{"compound": "Se4Sn2Te2V", "space_group": "P3m1, trigonal", "method": "optPBE-vdW", "remark": "doubtful: it includes the strain energy of another functional's geometry", "formation energy [eV/atom]": -0.2}
{"compound": "C28F14S2", "space_group": "P-1, triclinic", "method": "vdW-DF3-opt1", "computed band gap [eV]": 1.6}
{"compound": "MnFe6Co", "space_group": "P4/mmm", "system": "+1.5% uniaxial strain along [001], other dimensions held", "method": "DFT-PBEsol", "density of states within about 0.2 eV of the Fermi level [states/eV per atom]": 1.004, "spin polarisation near the Fermi level [%]": 34.02, "largest spin moment on one atom [μB]": 2.294, "energy relative to the unstrained cell [meV/atom]": 2.110, "uniaxial stress, positive in tension [GPa]": 4.308}
{"compound": "GeO6Sr2V", "space_group": "Fm-3m, cubic", "method": "BLYP", "net magnetic moment [μB/atom]": 0.1}
{"compound": "CuMg2Zr", "space_group": "I4/mmm, tetragonal", "method": "DFT-r2SCAN", "computed band gap [eV]": 0.0}
{"compound": "Ba3CaRu2S9", "space_group": "P-3m1, trigonal", "method": "MACE-MPA-0 (machine-learned potential)", "shear modulus (Hill average) [GPa]": 14.22, "Young's modulus (Hill average) [GPa]": 39.59, "elastic constant C11 [GPa]": 81.16, "elastic constant C12 [GPa]": 48.73, "elastic constant C13 [GPa]": 52.53, "elastic constant C33 [GPa]": 78.25}
{"compound": "La4AsSe3", "space_group": "R-3m", "method": "DFT-r2SCAN", "density [g/cm³]": 6.265, "mean distance to the nearest neighbour [Å]": 3.046, "lattice constant a [Å]": 4.335, "lattice constant c [Å]": 42.38, "mean distance from the Se site to its 6 nearest neighbours [Å]": 3.072}
{"compound": "S4SnW", "space_group": "Pmma, orthorhombic", "method": "PET-OMat-S (machine-learned potential)", "lowest optical phonon at the zone centre (negative if imaginary) [cm⁻¹]": 29.19}
{"compound": "Al3As3GaSb", "space_group": "P3m1, trigonal", "method": "PET-OMat-S (machine-learned potential)", "formation energy [eV/atom]": -0.3}
{"compound": "AuCuInPd", "space_group": "Pmmm, orthorhombic", "system": "at 3 GPa", "method": "DFT-r2SCAN", "longest distance from Pd to its first shell of neighbours [Å]": 2.867, "change in volume [%]": -1.987}
{"compound": "Zn2TiO4 (zinc orthotitanate)", "space_group": "I4/mmm, tetragonal", "method": "MACE-MPA-0 (machine-learned potential)", "formation energy [eV/atom]": -1.9, "experiment": "Zn2TiO4 (spinel, Fd-3m): formation enthalpy = -1652.1 kJ/mol (298.15 K)"}
{"compound": "C6H8B2O4", "space_group": "P-1, triclinic", "system": "biaxial ε∥ = +1.2%, (010) plane", "method": "HSE06+D3", "computed smallest direct gap [eV]": 4.467, "energy relative to the unstrained cell [meV/atom]": 0.117, "mean in-plane stress, positive in tension [GPa]": 0.398}